Computed values

| compound | symmetry | system | method | (0001) out-of-plane strain [%] |
|---|---|---|---|---|
| Pb4SnTe5 | R-3m | -3% biaxial strain in the (0001) plane | r2SCAN | 3.019 |